Computed values

Task: estimate the PET-OMAD-S (machine-learned potential) result for HgCd3S4 in P3m1.
Answer: mean atomic volume 24.9 Å³/atom

Task: estimate the DFT-PBE result for Zn5CdS4Se2 in P3m1 (+0.8% [1-100] uniaxial strain).
Answer: effective mass of electrons 0.13 m_e

Task: estimate the DFT-PBE result for TaBiPb2O6 in Pmm2 (remark: doubtful: it includes the strain energy of another functional's geometry).
Answer: formation energy from the elements -1.71 eV per atom

Task: estimate the DFT-r2SCAN result for Sn3HfO8 in Cmmm.
Answer: orientationally averaged effective hole mass (harmonic average) 0.989 m_e

Task: estimate the DFT-PBEsol result for Ni2Co3Si10 in Immm ((001)-plane biaxial strain: +1.5%).
Answer: lattice parameter a 3.820 Å, lattice constant b 5.413 Å, length of lattice vector c 18.62 Å, crystal density 4.960 g cm⁻³, average distance from each atom to its closest neighbor 2.303 Å and minimum distance from Co to its nearest neighbors 2.293 Å

Task: estimate the DFT-PBE result for Pt2SbAs in P-6m2 ((0001)-plane biaxial strain: +2%) (remark: doubtful: the average over energy may be far from the value at the Fermi level itself, and can even change the other way).
Answer: DOS within ~0.2 eV of EF 0.465 states/eV per atom

Q: What does PBE+U give for CoHg4O5 in C2/m?
A: The maximum site-projected spin moment is 2.740 Bohr magnetons.

Q: What does DFT-PBE give for TaLuO4 in P-4m2?
A: The lowest optical phonon frequency at Γ (imaginary shown as negative) is -165.7 cm^-1.

Q: What does MACE-MPA-0 (machine-learned potential) give for Hf2SnBaO6 in Pmm2 ((001)-plane biaxial strain: +0.8%)?
A: The mean atomic volume is 15.0 Å³/atom.

Q: What does r2SCAN+D3(BJ) give for Hf2S3Se in Imm2?
A: The mean atomic volume is 22.8 Å³/atom.

Task: estimate the DFT-PBEsol result for SnMg4GeSi2O12 in P1 ((100) plane strained biaxially by +2%, remaining dimensions unchanged) (remark: doubtful).
Answer: orientationally averaged effective hole mass (harmonic average) 4.410 m_e

Task: estimate the HSE06@PBE result for Sn2Hf2S7Se in Cm.
Answer: calculated smallest direct gap 0.920 eV

Task: estimate the PET-MAD-S 1.6 (machine-learned potential) result for Al4ZrC4 in P-3m1 (-2% uniaxial strain along [1-100]).
Answer: E_strain 4.639 meV/atom and uniaxial stress (+ tensile, − compressive) -6.272 GPa

Task: estimate the DFT-PBE result for L12 AuAg3 in Pm-3m (at the lattice parameters of Ag3In) (remark: doubtful).
Answer: Fermi velocity averaged over the Fermi surface 10.51 10⁵ m/s

Q: What does DFT-PBE give for NaLiAs2F12 in R-3m (at 6 GPa)?
A: The lattice parameter a is 5.262 Å, the length of lattice vector c is 26.98 Å, the crystal density is 3.141 g cm⁻³, the average distance from each atom to its closest neighbor is 1.786 Å, the minimum distance from F to its nearest neighbors is 1.750 Å and the maximum first-shell bond length around fluorine is 1.753 Å.

Q: What does PBE+D3(BJ) give for HgSO4 in F-43m (remark: doubtful)?
A: The orientationally averaged effective hole mass (harmonic average) is 6.860 m_e.